1. CaGa$_2$SiN$_4$ (100) in I$\bar{4}$2m, tetragonal, 7.4 Å film: DFT-HSE06 average nearest-neighbor distance ⟨d$_{NN}$⟩ 1.859 Å, slab thickness between the outermost nuclei 6.775 Å, minimum interatomic distance 1.715 Å
2. Rb4BeP2, (11-20) film, about 9 Å thick (on the ordered crystal's own axes), with Cd for the outermost Be: DFT-PBEsol average nearest-neighbor distance ⟨d$_{NN}$⟩ 2.820 Å, z$_{max}$ − z$_{min}$ of the atomic positions 6.195 Å, shortest interatomic distance between a substituted site and the remainder of the film 2.374 Å
3. CsZnAs (010) in C2/m, monoclinic, 10.4 Å film: DFT-HSE06 average nearest-neighbor distance ⟨d$_{NN}$⟩ 2.732 Å, slab thickness between the outermost nuclei 8.596 Å, minimum interatomic distance 2.279 Å
4. CsNaHgTe$_2$ (100) in I$\bar{4}$m2, tetragonal, 11.9 Å film: DFT-HSE06 average nearest-neighbor distance ⟨d$_{NN}$⟩ 3.073 Å, slab thickness between the outermost nuclei 11.68 Å, minimum interatomic distance 2.760 Å
5. Cs2MgCl4 in I4/mmm, (100) surface, 12.6 Å film: DFT-HSE06 average nearest-neighbor distance ⟨d$_{NN}$⟩ 2.791 Å, slab thickness between the outermost nuclei 10.43 Å, minimum interatomic distance 2.429 Å
6. Y$_2$AgSe (110) in Cmcm, orthorhombic, 7.8 Å film: DFT-r2SCAN average nearest-neighbor distance ⟨d$_{NN}$⟩ 2.837 Å, slab thickness between the outermost nuclei 6.833 Å, minimum interatomic distance 2.787 Å
7. MgGa$_2$GeN$_4$ (100) in I$\bar{4}$2m, tetragonal, 4.6 Å film: DFT-r2SCAN average nearest-neighbor distance ⟨d$_{NN}$⟩ 1.872 Å, slab thickness between the outermost nuclei 4.316 Å, minimum interatomic distance 1.806 Å
8. PtPd8 in I4/mmm, (001) surface, 5.8 Å film: DFT-r2SCAN average nearest-neighbor distance ⟨d$_{NN}$⟩ 2.720 Å, slab thickness between the outermost nuclei 3.910 Å, minimum interatomic distance 2.702 Å
9. Ti$_4$Nb$_4$Rh (100) in I4/mmm, tetragonal, 9.6 Å film: DFT-r2SCAN average nearest-neighbor distance ⟨d$_{NN}$⟩ 2.689 Å, slab thickness between the outermost nuclei 7.851 Å, minimum interatomic distance 2.595 Å
10. PtFeO$_2$ (11$\bar{2}$0) in R$\bar{3}$m, rhombohedral, 4.2 Å film: DFT-r2SCAN average nearest-neighbor distance ⟨d$_{NN}$⟩ 1.928 Å, slab thickness between the outermost nuclei 2.869 Å, minimum interatomic distance 1.882 Å
11. Sc$_3$CP (110) in Cmcm, orthorhombic, 13.3 Å film: DFT-r2SCAN average nearest-neighbor distance ⟨d$_{NN}$⟩ 2.305 Å, slab thickness between the outermost nuclei 12.23 Å, minimum interatomic distance 2.095 Å
12. Sn$_2$BiSbSe$_5$ (010) in Cm, monoclinic, 5.8 Å film: DFT-r2SCAN average nearest-neighbor distance ⟨d$_{NN}$⟩ 2.670 Å, slab thickness between the outermost nuclei 3.224 Å, minimum interatomic distance 2.558 Å
13. MgSiPAs in Cc, (010) surface, 8.3 Å film: DFT-HSE06 average nearest-neighbor distance ⟨d$_{NN}$⟩ 2.336 Å, slab thickness between the outermost nuclei 7.077 Å, minimum interatomic distance 2.225 Å
14. MoRh3Zn2 in P4/mmm, (101) surface, 8.2 Å film: DFT-r2SCAN average nearest-neighbor distance ⟨d$_{NN}$⟩ 2.552 Å, slab thickness between the outermost nuclei 7.417 Å, minimum interatomic distance 2.521 Å
15. Ti5Ru4Al in P4/mmm, (110) surface, 4.3 Å film: DFT-r2SCAN average nearest-neighbor distance ⟨d$_{NN}$⟩ 2.491 Å, slab thickness between the outermost nuclei 2.179 Å, minimum interatomic distance 2.436 Å
16. In$_2$AsSb (010) in C2/m, monoclinic, 10.1 Å film: DFT-r2SCAN average nearest-neighbor distance ⟨d$_{NN}$⟩ 2.773 Å, slab thickness between the outermost nuclei 8.930 Å, minimum interatomic distance 2.657 Å
17. CaGe2P2 in R-3m, sheet, 2 layers: r²SCAN+rVV10 average nearest-neighbor distance ⟨d$_{NN}$⟩ 2.564 Å, z$_{max}$ − z$_{min}$ of the atomic positions 14.43 Å, mean interlayer spacing ⟨d⟩ 8.204 Å
18. Tl$_2$HfSe$_3$ in P2$_1$/m, monoclinic, atomically thin sheet, 1 layer: r²SCAN+rVV10 average nearest-neighbor distance ⟨d$_{NN}$⟩ 2.771 Å, z$_{max}$ − z$_{min}$ of the atomic positions 10.28 Å, lattice constant a 3.878 Å, lattice parameter b 8.089 Å
19. ZrSnS2Te2 in Pm, sheet, 1 layer: r²SCAN+D3(BJ) average nearest-neighbor distance ⟨d$_{NN}$⟩ 2.666 Å, z$_{max}$ − z$_{min}$ of the atomic positions 3.272 Å, lattice constant a 3.798 Å, lattice parameter b 6.859 Å
20. TaMo, film with its surfaces parallel to the (001) planes, about 11 Å thick ({110} on the underlying cubic axes), with Nb for the outermost Ta: DFT-PBEsol average nearest-neighbor distance ⟨d$_{NN}$⟩ 2.702 Å, z$_{max}$ − z$_{min}$ of the atomic positions 9.172 Å, shortest interatomic distance between a substituted site and the remainder of the film 2.757 Å
21. Fe4Zn3, (001) film, about 10 Å thick ({100} on the underlying cubic axes), with In for the outermost Zn: DFT-PBEsol average nearest-neighbor distance ⟨d$_{NN}$⟩ 2.499 Å, z$_{max}$ − z$_{min}$ of the atomic positions 8.961 Å, shortest interatomic distance between a substituted site and the remainder of the film 2.730 Å
22. Ga2AlN3 in C2221, (110) surface, 12.7 Å film: DFT-r2SCAN average nearest-neighbor distance ⟨d$_{NN}$⟩ 1.877 Å, slab thickness between the outermost nuclei 12.13 Å, minimum interatomic distance 1.797 Å
23. RaCa$_2$As$_2$ (11$\bar{2}$0) in P$\bar{3}$m1, trigonal, 12.2 Å film: DFT-HSE06 average nearest-neighbor distance ⟨d$_{NN}$⟩ 3.012 Å, slab thickness between the outermost nuclei 9.680 Å, minimum interatomic distance 2.866 Å
24. Ti$_3$GaAl$_2$ (100) in C2/m, monoclinic, 12.6 Å film: DFT-r2SCAN average nearest-neighbor distance ⟨d$_{NN}$⟩ 2.767 Å, slab thickness between the outermost nuclei 11.38 Å, minimum interatomic distance 2.717 Å